DFT results

r2SCAN+U shifted to the HSE06 gap run on LiFe(SeO4)2 (space group C2/m) finished: onset of direct absorption at 1 per μm = 3.76 eV, computed onset above band gap = 0.26 eV, onset of direct absorption at 10 per μm = 4.18 eV, direct absorption at 589 nm = 0.00 per μm, efficiency of an ideal solar cell 0.5 μm thick by direct absorption = 0.5 %
r2SCAN run on VRu2Rh5 (space group Fmm2) finished: nearest neighbours (V–Ru) = 2.59 Å, nearest neighbours (Ru–Rh) = 2.64 Å, nearest neighbours (Rh–Rh) = 2.66 Å
r2SCAN run on CaPd2F8 (space group C2/m) finished: mean Bader charge (Ca) = 1.72 e, mean Bader charge (Pd) = 1.63 e, mean Bader charge (F) = -0.62 e
r2SCAN run on Cu5O4(PO4)2 (space group P21/c) finished: magnetisation = 0.058 T, spin polarisation at Fermi level = 80 %
r2SCAN run on Mg2PaPuO8 (space group Cmmm) finished: mean Bader basin volume (Mg) = 5.0 Å³, mean Bader basin volume (Pa) = 15.9 Å³, mean Bader basin volume (Pu) = 13.0 Å³, mean Bader basin volume (O) = 14.1 Å³
r2SCAN run on Y2PdPt (space group Pmn21) finished: volume = 22.1 Å³/atom
r2SCAN run on YCo2Al3 (space group Imma) finished: resistivity times mean free path along worst axis = 19.1 ×10⁻¹⁶ Ω m², spin polarisation of current = 54 %
r2SCAN run on LaIrSnH2 (space group P63/mmc) finished: energy of formation = -0.72 eV/atom
r2SCAN run on Y2Ni3PdP4 (space group P-4m2) finished: colour CIELAB (L*) = 75, colour CIELAB (a*) = 1, colour CIELAB (b*) = -1, colour CIELAB (C*) = 1
r2SCAN+U run on Ba3La2Cr2Ti3O15 (space group Cmmm) finished: nearest neighbours (Ti–O) = 1.94 Å, nearest neighbours (Cr–O) = 1.95 Å, nearest neighbours (La–O) = 2.56 Å, nearest neighbours (Ba–O) = 2.81 Å
r2SCAN shifted to the HSE06 gap run on CaZn(SO4)2 (space group P-3) finished: refractive index at long wavelengths = 1.65, electronic permittivity = 2.72, refractive index at 589 nm = 1.66, birefringence at long wavelengths = 0.011, birefringence at 589 nm = 0.011, Abbe number = 76
r2SCAN run on SrIn2As2O7 (space group R32) finished: electrons per atom (filled shells, As 4p) = 1.7, band centre from the valence band top (filled shells, As 4p) = -3.62 eV, electrons per atom (filled shells, O 2p) = 5.0, band centre from the valence band top (filled shells, O 2p) = -2.67 eV
r2SCAN run on BaZn2SnSi (space group I4mm) finished: states at the Fermi level = 0.18 per eV per atom
r2SCAN+U shifted to the HSE06 gap run on Co3P6O20 (space group C2221) finished: refractive index at long wavelengths = 1.98, electronic permittivity = 3.92, refractive index at 589 nm = 1.38, birefringence at long wavelengths = 0.275, birefringence at 589 nm = 0.592, onset of direct absorption at 1 per μm = 1.57 eV
r2SCAN+U run on ZnNiSnF6 (space group P312) finished: mean Bader basin volume (Zn) = 8.6 Å³, mean Bader basin volume (Ni) = 8.8 Å³, mean Bader basin volume (Sn) = 20.0 Å³, mean Bader basin volume (F) = 14.5 Å³
r2SCAN run on BaIrZnIn2 (space group P4/mmm) finished: quadrupole coupling size (Zn) = 44.1 MHz, highest NQR line (Zn) = 13.2 MHz, field gradient Vzz (In) = -36.1 ×10²¹ V/m², field gradient's asymmetry (In) = 0.07, quadrupole coupling size (In) = 675 MHz, highest NQR line (In) = 112 MHz